DFT (PBE) gives the neutral C interstitial in face-centered cubic Ru (27-atom cell, from the pure elements) (remark: doubtful: it includes the strain energy of another functional's geometry) a formation energy of 1.24 eV.

optB86b-vdW gives a neutral C interstitial in 4H-SiC (space group P6₃mc) (32-atom cell, C-rich) (remark: doubtful: it includes the strain energy of another functional's geometry) a formation energy of 6.58 eV.

DFT (r2SCAN) gives the neutral Cu interstitial in α-Sn (space group Fd3̄m) (32-atom cell, from the pure elements) (remark: doubtful) a formation energy of 1.50 eV.

PET-OMat-S (machine-learned potential) gives a neutral Te vacancy defect in CoTe₂ (space group Pnnm) (24-atom cell, Te-rich) a formation energy of 1.24 eV.

DFT (r2SCAN) gives a neutral Se-on-Pb antisite (site 1 of 2) in Pb3Se2Te (space group Immm) (30-atom cell, from the pure elements) (remark: doubtful) a formation energy of 1.95 eV.

PET-OMat-S (machine-learned potential) predicts that a neutral As vacancy (site 2 of 5) in In3Ga3As5Sb (space group P3m1) (48-atom cell, from the pure elements) has a formation energy of 2.59 eV.

DFT (r2SCAN) gives a neutral Li vacancy (next to 5 Li and 3 Sn) in Li5Sn2 (space group R-3m) (28-atom cell, Sn-rich) (remark: doubtful) a formation energy of 0.36 eV.

DFT (PBEsol) gives a neutral Sr vacancy in MgCu2-type SrAl2 (space group Fd-3m) (24-atom cell, Al-rich) (remark: doubtful) a formation energy of 1.32 eV.

DFT (PBEsol) gives a neutral S vacancy defect in a sheet of HfSTe (36-atom cell, from the pure elements) (remark: doubtful) a formation energy of 4.07 eV.

PET-MAD-S 1.6 (machine-learned potential) predicts that a neutral Ta vacancy defect in Ti₃TaSi₂Ge₂ (space group Pmmm) (32-atom cell, from the pure elements) has a formation energy of 0.73 eV.

DFT (r2SCAN) predicts that a neutral W-on-Mo antisite in HfZrWMo3 (space group R3m) (24-atom cell, from the pure elements) (remark: doubtful: it includes the strain energy of another functional's geometry) has a formation energy of 0.03 eV.

DFT (PBEsol) predicts that a neutral Hf vacancy defect in Ti₂ZrHfN₄ (space group C2/m) (32-atom cell, from the pure elements) has a formation energy of 2.80 eV.

optB88-vdW predicts that a neutral Pd antisite on the Pt site (site 2 of 2) in NiPd₂PtSi₄ (space group Pm) (32-atom cell, from the pure elements) (remark: doubtful: it includes the strain energy of another functional's geometry) has a formation energy of 0.26 eV.

DFT (PBE) predicts that a neutral O vacancy defect in Zn₃MgO₄ (space group I4̄2m) (32-atom cell, from the pure elements) has a formation energy of 4.16 eV.

DFT (PBEsol) gives a neutral As vacancy defect (site 3 of 3) in Al₂Ga₂As₃Sb (space group R3m) (32-atom cell, from the pure elements) (remark: doubtful: it includes the strain energy of another functional's geometry) a formation energy of 3.06 eV.

MACE-MPA-0 (machine-learned potential) predicts that a neutral Ge vacancy defect (site 2 of 7) in Ge₇Si (space group R3m) (32-atom cell, Ge-rich) has a formation energy of 1.86 eV.

SevenNet-l3i5+D3(BJ) (machine-learned potential) predicts that a neutral Bi vacancy in BiAsO4 (space group I41/a) (24-atom cell, from the pure elements) has a formation energy of 8.13 eV.

DFT (PBEsol) predicts that a neutral O vacancy defect in B1 MgO (32-atom cell, O-rich) has a formation energy of 6.90 eV.

PET-MAD-S 1.6 (machine-learned potential) gives a neutral Zr vacancy defect in TiZrSi₂ (space group Pmc2₁) (32-atom cell, from the pure elements) a formation energy of 3.58 eV.

vdW-DF-C09 gives a neutral Al-on-In antisite in AlInO3 (space group R32) (40-atom cell, from the pure elements) a formation energy of -3.47 eV.

MACE-MPA-0 (machine-learned potential) predicts that a neutral Al-on-In antisite (site 1 of 3) in InAlSb2 (space group P3m1) (36-atom cell, from the pure elements) has a formation energy of -0.18 eV.

PET-OMat-S+D3(BJ) (machine-learned potential) predicts that a neutral Mo vacancy (site 2 of 2) in W2Mo2S5Se3 (space group P3m1) (36-atom cell, from the pure elements) has a formation energy of 5.36 eV.

optB88-vdW gives a neutral Se-on-Te antisite (site 1 of 2) in Hf2S2TeSe (space group P3m1) (36-atom cell, from the pure elements) (remark: doubtful: it includes the strain energy of another functional's geometry) a formation energy of -0.99 eV.

DFT (PBEsol) gives a neutral Ge vacancy defect (site 3 of 7) in Ge₇Si₃ (space group R3m) (30-atom cell, Ge-rich) (remark: doubtful) a formation energy of 2.33 eV.